crystal & space group & system & method & result & experiment \\
\hline
monoclinic CrBe2Te3 & P2/m & - & DFT (r2SCAN) & formation energy -0.37 eV per atom & - \\
hexagonal RhB & P-6m2 & - & DFT (r2SCAN) & volume 10.4 Å³ per atom & - \\
monoclinic GaTlCs2Te4 & C2/c & temperature: 300 & Boltzmann equation in r²SCAN & mean width of the phonons, as a share of their frequency, at 300 K by the Boltzmann equation in r2SCAN 10.24 % & - \\
Ge2TeI2 & R-3m & - & DFT (r2SCAN) & density 5.27 g/cm³; energy above competing phases 43 meV/atom; cohesive energy 2.68 eV/atom & - \\
tetragonal RhO2 & I4/m & - & DFT-PBEsol & bulk modulus 137 GPa & - \\
PbSeO3 & P41 & - & DFT (r2SCAN) & bulk modulus 38 GPa & - \\
hexagonal GaN & - & - & hybrid DFT (HSE06) & theoretical least direct gap 3.20 eV; theoretical band gap with spin-orbit coupling 3.19 eV & band gap = 3.4 eV (bulk), band gap = 3.5 eV (bulk) \\
trigonal Ga2InLi2Si2As & P3m1 & - & r²SCAN+rVV10 with the gap of HSE06, with independent particles & film's extinction coefficient k at 365 nm 2.56; film's refractive index n at 365 nm 4.07 & - \\